α-cristobalite SiO2(101) with 4.9 single silanols per nm², band of the C-H stretch of CH2 bonded to C and N (the higher in wavenumber of 2 such; 7 modes per cell) at the reacting site after the step O-H* + Hf(NEt2)4 → O-Hf(NEt2)3* + HNEt2, 1.6 nm² cell by r2SCAN+rVV10 (remark: such values missed their lab check in r2SCAN+rVV10; the product may have lower forms) -> harmonic vibrational frequency (intensity-weighted average) 2976 cm-1, Morse estimate of the anharmonic vibrational wave number 2842 cm-1, harmonic band position after H → D exchange 2179 cm-1